When Nb7B4C4 (space group Immm) (r²SCAN geometry, a < b < c setting) is calculated with DFT (PBEsol), the product ρλ of resistivity and mean free path (constant mean free path, along a) is 13.9 ×10⁻¹⁶ Ω m², the product ρλ of resistivity and mean free path (constant mean free path, along b) is 16.6 ×10⁻¹⁶ Ω m², the product ρλ of resistivity and mean free path (constant mean free path, along c) is 59.2 ×10⁻¹⁶ Ω m² and the product ρλ of resistivity and mean free path (constant mean free path, from the conductivity's mean over directions) is 20.1 ×10⁻¹⁶ Ω m².